DFT results

Within DFT-r2SCAN, Hf2PdSi2 [Immm, #71] (external pressure of 1.5 GPa) is found to have a theoretical bandgap energy of 0.00 eV.